Q: What does SevenNet-l3i5 (machine-learned potential) give for LaYGa2S6 [P4/mmm]?
A: The ΔEf is -0.9 eV/atom.

Q: What does PBE+D3(BJ) give for MgZnSi2O6 [R3]?
A: The me* is 0.37 m₀.